Computed values

triclinic F6 Nb1 Zn1 (P1̄)
functional: r2SCAN
average spin moment per Nb atom including induced moments: 1 Bohr magnetons

tetragonal Nb1 Rh3 Ti4 (P4/mmm)
functional: r2SCAN
niobium electric field gradient (Vzz): 9.52 ×10²¹ V/m²
EFG asymmetry parameter η at the Nb site: 0.00
modulus of the niobium nuclear quadrupole coupling e²Qq/h: 73.6 MHz
highest pure quadrupole resonance frequency of niobium: 12.3 MHz

Tl4MnIn3S8 (R-3m)
functional: r2SCAN
Mn atomic magnetic moment μ(Mn): 4.03 Bohr magnetons

orthorhombic Ga1 Hf2 Pd1 (Amm2)
functional: r2SCAN
shortest Pd–Ga distance: 2.65 angstrom
shortest Hf–Ga distance: 2.80 angstrom

orthorhombic Mn1 O4 V1 (Cmcm)
functional: r2SCAN+U
spacing between the uppermost valence band and the next one of like spin: 0.56 eV

monoclinic Ba1 Ni1 Sn1 (P2₁/c)
functional: r2SCAN
shortest Ni–Sn distance: 2.52 angstrom
shortest Ba–Ni distance: 2.97 angstrom

monoclinic As2 Bi1 Se1 Y4 (P2/m)
functional: r2SCAN+rVV10
C11: 142 GPa
C12: 38.1 GPa
C13: 51.8 GPa
C22: 142 GPa
C23: 52.3 GPa
C33: 126 GPa

tetragonal Ba2 Ga4 In1 Zn3 (P4̄m2)
functional: r2SCAN
formation energy: -0.4 eV atom⁻¹

Ti12SnSb3 (Pmmm)
functional: r2SCAN
Sn atomic magnetic moment μ(Sn): -0.05 Bohr magnetons

tetragonal Cs1 K1 Li12 Na2 O16 Si4 (I4/m)
functional: r2SCAN
conduction-band effective mass: 0.55 mₑ

rhombohedral Au1 Mg4 Pt2 (R3̄m)
functional: r2SCAN
modulus of rigidity: 37.3 GPa
tensile modulus: 98.8 GPa
Poisson ratio (ν): 0.32
density: 9.08 g/cm^3
bulk modulus B: 93.5 GPa
AU: 0.04

triclinic C₂₀H₂₄CoN₁₄O₄ (P1̄)
functional: r2SCAN+rVV10
μ0M: 0.060 T

orthorhombic Cu3 Rh1 Sc4 (Pmmm)
functional: r2SCAN
unscreened Drude ħω_p: 5.07 eV
lowest bare plasma energy over all polarisations: 5.00 eV
lowest plasmon frequency: 13.37 eV
Q_LSP (−ε′/ε″) at 633 nm: 0.43
total solar absorptance of an opaque surface: 41 %
T_lum (film thickness 10 nm): 49 %

Ca2LaRh2 (Immm)
functional: r2SCAN
C11: 118 GPa
C12: 69.4 GPa
C13: 47.3 GPa
C22: 103 GPa
C23: 21.7 GPa
C33: 55.1 GPa

rhombohedral B6 Ba7 Ge1 O18 (R3̄)
functional: r2SCAN
C15: 0.9 GPa

monoclinic In1 Ir2 La6 (C2/m)
functional: r2SCAN
formation energy: -0.6 eV atom⁻¹

triclinic Al4 La12 Mn3 Se28 (P1)
functional: r2SCAN+rVV10
calculated Eg: 0.3 eV

rhombohedral Ce3 S8 Tl3 U1 (R3̄m)
functional: r2SCAN+rVV10
conduction-band effective mass: 6.70 mₑ

monoclinic La3 Ru2 Si4 (C2/m)
functional: r2SCAN
real dielectric function ε1(633 nm): 2.5
ε″(633 nm): 15

tetragonal Al5 Ba1 La4 (P4/mmm)
functional: r2SCAN
unscreened Drude ħω_p: 3.03 eV
lowest bare plasma energy over all polarisations: 2.32 eV
lowest plasmon frequency: 11.56 eV
Q_LSP (−ε′/ε″) at 633 nm: 0.16
total solar absorptance of an opaque surface: 39 %
T_lum (film thickness 10 nm): 19 %

rhombohedral Fe2 La1 Si1 (R3̄m)
functional: r2SCAN
silicon electric field gradient (Vzz): 5.83 ×10²¹ V/m²
EFG asymmetry parameter η at the Si site: 0.00

tetragonal Cu3 Mn1 Zr4 (P4/mmm)
functional: r2SCAN
unscreened Drude ħω_p: 4.06 eV
lowest bare plasma energy over all polarisations: 3.15 eV
lowest plasmon frequency: 14.09 eV
Q_LSP (−ε′/ε″) at 633 nm: 0.15
total solar absorptance of an opaque surface: 42 %
T_lum (film thickness 10 nm): 34 %

monoclinic Cu1 Na1 S1 Te2 Zr1 (C2/m)
functional: r2SCAN
occupation n_3d per Cu atom: 9.7
centroid of the occupied Cu 3d PDOS (EF = 0): -3.18 eV
occupation n_4d per Zr atom: 2.8
occupation n_5s per Te atom: 1.8
centroid of the occupied Te 5s PDOS (EF = 0): -11.67 eV
occupation n_5p per Te atom: 4.6

tetragonal As1 Eu2 Rb2 Sb1 (P4mm)
functional: r2SCAN+rVV10
Eu atomic magnetic moment μ(Eu): 6.87 Bohr magnetons
Sb atomic magnetic moment μ(Sb): -0.07 Bohr magnetons
As atomic magnetic moment μ(As): -0.08 Bohr magnetons